DFT results

C16H28N6O18P4Zn2 (space group P-1) by r²SCAN+rVV10 => average Bader charge of N -1.28 e, average Bader charge of H 0.28 e, average Bader charge of Zn 1.42 e, average Bader charge of C 0.50 e, average Bader charge of P 3.63 e, average Bader charge of O -1.42 e